Simulation summary

- Sc2InAl3N6 (P-3m1), B substituting for Al (site 2 of 2), 1 in 12: vdW-DF-cx (remark: doubtful: it includes the strain energy of another functional's geometry) substitution energy 4.33 eV
- tetragonal MgNbPt₂ (P4/mmm), (110) face, 8.1 Å film: r²SCAN+SOC (remark: doubtful: it includes the strain energy of another functional's geometry) surface energy 2.08 J/m2